compound & space group & case & method & relative permittivity ε$_{r}$ (static, AMSET input) & effective PO phonon energy ħω_PO [meV] \\
\hline
BeGeSb$_{2}$ & I$\bar{4}$2d & - & phonons at Γ and the response to a field (r2SCAN+rVV10) & 14.7 & 17 \\
TlScSe2 & P63/mmc & temperature: 900, bands: hse06, carriers: electrons, doping: 19 & phonons at Γ and the response to a field (r2SCAN) & 26.8 & 22 \\
AuAlGeTe$_{4}$ & I$\bar{4}$ & temperature: 600, bands: hse06, carriers: holes, doping: 19 & phonons at Γ and the response to a field (r2SCAN+rVV10) & 14.1 & 18 \\
ScGeSbTe$_{4}$ & Pnma & - & phonons at Γ and the response to a field (r2SCAN) & 26.0 & 10 \\
RuInGa$_{2}$ & Pmn2$_{1}$ & temperature: 300, bands: hse06, carriers: holes, doping: 19 & phonons at Γ and the response to a field (r2SCAN+rVV10) & 31.9 & 28 \\
AgAuSiSe$_{3}$ & Cc & - & phonons at Γ and the response to a field (r2SCAN+rVV10) & 10.1 & 18 \\
Tl$_{2}$CdSiTe$_{4}$ & I$\bar{4}$2m & temperature: 600, bands: hse06, carriers: electrons, doping: 19 & phonons at Γ and the response to a field (r2SCAN+rVV10) & 24.2 & 9 \\
GaP & Pnnm & temperature: 300, bands: hse06, carriers: holes, doping: 19 & phonons at Γ and the response to a field (r2SCAN) & 11.1 & 48 \\
SnSb$_{2}$Te$_{4}$ & P6$_{3}$mc & temperature: 600, bands: hse06, carriers: holes, doping: 19 & phonons at Γ and the response to a field (r2SCAN+rVV10) & 208.4 & 17 \\
Cu$_{4}$GeO$_{4}$ & I$\bar{4}$m2 & temperature: 300, bands: hse06, carriers: holes, doping: 19 & phonons at Γ and the response to a field (r2SCAN+U) & 6.2 & 43 \\
BaCu$_{2}$SnSe$_{4}$ & Ama2 & - & phonons at Γ and the response to a field (r2SCAN+rVV10) & 12.3 & 20 \\
InSbTe & Pnma & temperature: 600, bands: hse06, carriers: electrons, doping: 19 & phonons at Γ and the response to a field (r2SCAN) & 14.8 & 18 \\
NbSe$_{2}$I$_{2}$ & C2/m & temperature: 600, bands: hse06, carriers: electrons, doping: 19 & phonons at Γ and the response to a field (r2SCAN+rVV10) & 7.6 & 18 \\
BaSn$_{5}$S$_{6}$ & P2$_{1}$ & temperature: 600, bands: hse06, carriers: holes, doping: 19 & phonons at Γ and the response to a field (r2SCAN+rVV10) & 38.2 & 23 \\
YAgTe$_{2}$ & P$\bar{4}$2$_{1}$m & temperature: 600, bands: hse06, carriers: holes, doping: 19 & phonons at Γ and the response to a field (r2SCAN+rVV10) & 17.3 & 21 \\
Ge$_{3}$Ir$_{2}$Te$_{3}$ & R$\bar{3}$ & temperature: 300, bands: hse06, carriers: holes, doping: 19 & phonons at Γ and the response to a field (r2SCAN+rVV10) & 24.2 & 23 \\
CuGaSi$_{2}$As$_{4}$ & I$\bar{4}$2m & temperature: 600, bands: hse06, carriers: holes, doping: 19 & phonons at Γ and the response to a field (r2SCAN) & 15.9 & 37 \\
Ge$_{2}$SeS & Pmc2$_{1}$ & temperature: 900, bands: hse06, carriers: electrons, doping: 19 & phonons at Γ and the response to a field (r2SCAN+rVV10) & 19.4 & 28 \\
TiAuTl & F$\bar{4}$3m & temperature: 600, bands: hse06, carriers: electrons, doping: 19 & phonons at Γ and the response to a field (r2SCAN) & 32.4 & 24 \\
Cd$_{2}$Ge$_{2}$As$_{3}$P & C2 & - & phonons at Γ and the response to a field (r2SCAN+rVV10) & 15.6 & 28 \\
CuNbMoTe4 & Pbcm & temperature: 600, bands: hse06, carriers: holes, doping: 19 & phonons at Γ and the response to a field (r2SCAN) & 18.6 & 23 \\
Zn2Sb3As & P21/c & temperature: 600, bands: hse06, carriers: holes, doping: 19 & phonons at Γ and the response to a field (r2SCAN) & 15.5 & 18 \\
La$_{3}$Au$_{3}$Sb$_{4}$ & I$\bar{4}$3d & temperature: 300, bands: hse06, carriers: electrons, doping: 19 & phonons at Γ and the response to a field (r2SCAN) & 28.7 & 13 \\
TlCuHfS$_{3}$ & Pnma & - & phonons at Γ and the response to a field (r2SCAN) & 25.0 & 22 \\